Simulation summary

C6H8CuN6O8 [P21/c] / r²SCAN+rVV10 / E_form -0.47 eV/atom
Zr₅Si₂As₂ [Cmce] / r2SCAN meta-GGA / number of 4d electrons per zirconium atom in filled states 3.2 / centre of gravity of the occupied Zr 4d states with respect to the Fermi energy -2.41 eV / number of 3p electrons per silicon atom in filled states 3.0 / centre of gravity of the occupied Si 3p states with respect to the Fermi energy -3.34 eV / number of 4s electrons per arsenic atom in filled states 1.5 / centre of gravity of the occupied As 4s states with respect to the Fermi energy -11.70 eV